compound, symmetry, case, theory, remark, result
one Cr atom on free-standing monolayer 1H-WSe2 with one Se vacancy in the upper face, -, -, rev-vdW-DF2 on r2SCAN+rVV10 geometries, not checked against measurements; assumes that the spin changes freely, "out-of-plane diffusion barrier across the sheet from the top side, from the landing site 2.55 eV; energy barrier for penetration through the sheet from below, measured from the landing site 0.83 eV"
amorphous HfO2 with 6.7 OH per nm², -, "reaction O-[C3H9Si]* + Hf(OtBu)4 → O-Hf(OtBu)3* + [C3H9Si]OtBu (Hf(OtBu)4 = tetrakis(tert-butoxo)hafnium) at a full inhibitor layer of (dimethylamino)trimethylsilane (bound by SiMe3(NMe2) + H* → SiC3H9* + C2H7N; 2.5 per nm²), less one molecule per cell,, 1.19 nm² cell", r2SCAN+rVV10, an unconfirmed saddle; one patch of a glass that a learned potential made, "shorter reacting Si–O bond distance at the saddle point 1.79 Å; TS Si···O distance, longer reacting contact 2.20 Å; shorter reacting Hf–O bond distance at the saddle point 2.08 Å; TS Hf···O distance, longer reacting contact 2.28 Å"
amorphous In-Ga-Zn oxide (In:Ga:Zn = 3:1:1), -, "In atom (bonded to 5 O; to 6 O without the defect; 2.64 Å from the defect) at an O vacancy (charge 0; the missing O was bonded to 3 In and 1 Ga; nearest metals In at 2.1 Å, In at 2.1 Å, Ga at 2.2 Å, In at 2.4 Å and In at 2.6 Å)", LAK on r2SCAN geometries, "such values missed their lab check, which had only other elements; a learned potential made the glass; it may ionize in a larger cell", nuclear quadrupole interaction constant C_Q(¹¹⁵In) -142 MHz
amorphous InGaZnO4 generated with a cooling rate of 3 K/ps, -, "12 O atoms (those within 4 Å of the defect) at interstitial H (charge -1; as H on metal; nearest metals In at 1.8 Å, Zn at 1.9 Å, Zn at 2.1 Å, Zn at 2.3 Å and In at 3.2 Å)", DFT (r2SCAN), "not checked against measurements; a learned potential made the glass; usually not the lowest form at this charge; includes a lasting rearrangement of the glass; without the cell's charged background, about 0.2 eV higher per unit of positive charge", mean initial-state chemical shift in O 1s binding energy with respect to the same sites in the defect-free host 0.07 eV
monoclinic ZrO2, P21/c, "C dopant on an O site paired with a C dopant on an O site (CO–CO), charge +2, on the O site with 3 Zr at 2.05 to 2.16 Å", DFT (r2SCAN), such values missed their lab check, "initial-state O 1s core-level shift (ΔBE) from pristine bulk for one atom in the shell 3.2 Å from the defect center, ranked 2nd of the shell's 3 site classes by decreasing value 0.54 eV; initial-state O 1s core-level binding-energy shift relative to the perfect crystal (single atom 3.2 Å from the defect center, highest value among 3 inequivalent sites at that distance) 0.76 eV; O 1s binding energy shift relative to defect-free bulk in the initial-state approximation (single atom 3.6 Å from the defect centre) 0.48 eV; O 1s binding energy shift relative to defect-free bulk in the initial-state approximation (single atom 3.9 Å from the defect centre) 0.73 eV; O 1s binding energy shift relative to defect-free bulk in the initial-state approximation (single atom 4.0 Å from the defect centre) 0.58 eV"
SiC, F-43m, "Ti substituting for Si at the (111) coherent twin boundary, a rotation twin, charge 0", HSE06 on r2SCAN geometries, not checked against measurements, segregation energy at the site closest to the fault plane (negative = bound) 0.005 eV; segregation energy at the lowest-energy site near the fault (negative = bound) -0.078 eV
Ga dangling-bond centre with two As and one O neighbours near the interface of Al2O3 and cation-terminated In0.5Ga0.5As(001), -, "0.5 Å into the In0.5Ga0.5As from interface 2, the lower cation-terminated (001) face of In0.5Ga0.5As against Al2O3, total charge 0, reaction: Ga-H + H2O → Ga-OH + H2", r2SCAN+rVV10, one path at one site in one model; an end point may not be fully relaxed; the path dips below its end; the products have a lower arrangement; not checked against measurements, "energy difference between final and initial states, E_f − E_i 0.36 eV"
CH3C/RhAl(110) with mixed Al/Rh termination, -, -, r2SCAN+rVV10//rev-vdW-DF2, the same calculation in rev-vdW-DF2 missed its lab check, "E_f (vs. CH4(g), H2(g)) 2.37 eV"